Task: estimate the r2SCAN+rVV10//rev-vdW-DF2 result for the reaction (CH3)3CNH2* → CH3C(CH2)(CH3)NH2* + H* on Ru(0001) precovered with 1.9 (MeCp) per nm² (1.59 nm² cell) (remark: the same calculation in rev-vdW-DF2 missed its lab check on clean surfaces' barriers; any barrier to entering the layer is left out).
Answer: TS energy vs. gas-phase reactant -0.57 eV